With r2SCAN+rVV10, we obtain for tetragonal (P42/nmc) Hf0.5Zr0.5O2 with Ga on 9.38% of the cation sites and V on 9.38% of the cation sites (stress-free, one quasi-random Hf13Zr13Ga3V3O64 cell) (remark: this method missed its lab check; the tetragonal cell is distorted, and is tetragonal only on average) a mean static dielectric constant at fixed strain of 30.4, a lowest eigenvalue of the clamped static dielectric tensor of 18.4, an ε2^S (static, ε1^S ≤ ε2^S ≤ ε3^S, principal values) of 32.0 and a largest eigenvalue of the static dielectric tensor at fixed strain of 40.8.

With CCSD(T)//PBE0-D3(BJ), we obtain for the gas-phase reaction ScCp2(OtBu) → ScCp2 + OtBu (remark: not checked against measurements) a bond dissociation enthalpy at 298 K of 469.6 kJ mol⁻¹.

With r2SCAN+rVV10, we obtain for an N DB with three Ga back bonds near the Si₃N₄/GaN interfaces on the polar faces (0.8 Å into the GaN from interface 2, the N face, (000-1), of GaN against Si3N4, total charge 0, reaction: N• + H2 → N-H + H) (remark: one path at one site in one model; the released atom ends up bonded, not free; the reactants have a lower arrangement; not checked against measurements) a ΔEIS vs. DB⁰ + H₂(g) of 0.23 eV.

With transition-state theory on r2SCAN+rVV10, we obtain for butanethiol adsorbed on OH-terminated amorphous SiO₂ (4.1 OH nm⁻²) (surface cell area 1.45 nm², p = 10 Pa) (remark: not checked against measurements; one patch of a glass that a learned potential made; the slab has a lower form) a log10 of the equilibrium site occupancy (fraction of sites) by the intact molecule at 250 °C, neglecting reactions of -5.1.